Computed values

F-decorated N dangling bond with two Si neighbours near the interface of Si3N4 on the polar surfaces of Al0.25Ga0.75N, 3.3 Å into the a-Si3N4 layer from interface 1 with the (0001) metal face of Al0.25Ga0.75N
functional: r2SCAN
remark: one site in one model; the site was built around H, so may be tight; a lower structure may be missing; a nearby site is lower; a lower state of another sort isn't counted; not checked against measurements
E_b (>0 bound) vs. interstitial F at 4.7 Å in a-Si3N4, E_F = E_VBM(Al0.25Ga0.75N): 0.51 eV